Crystal & Space group & System & Method & High-frequency dielectric constant used as input to AMSET \\
\hline
BiRhTe & P213 & temperature: 600, bands: hse06, carriers: electrons, doping: 19 & perturbation theory (r2SCAN) & 32.4 \\
CuGa3As2Te2 & P-4m2 & - & perturbation theory (r2SCAN) & 12.2 \\
Ba₂ZnN₂ & I4/mmm & temperature: 600, bands: hse06, carriers: electrons, doping: 19 & perturbation theory (r2SCAN) & 6.4 \\
BaSn₇S₈ & Cm & temperature: 600, bands: hse06, carriers: holes, doping: 19 & perturbation theory (r2SCAN) & 9.5 \\
KAg₃Sn₄Si₆As₁₂ & R3m & temperature: 300, bands: hse06, carriers: holes, doping: 19 & perturbation theory (r2SCAN) & 14.2 \\
MgSb₂ & I4₁22 & temperature: 300, bands: hse06, carriers: holes, doping: 19 & perturbation theory (r2SCAN) & 13.8 \\
Tl3InTeSe3 & Cm & temperature: 600, bands: hse06, carriers: electrons, doping: 19 & perturbation theory (r2SCAN) & 10.4 \\
ordered Mg₀.₅Cd₀.₅Te₀.₇₅Se₀.₂₅ & C2 & - & perturbation theory (r2SCAN) & 5.9 \\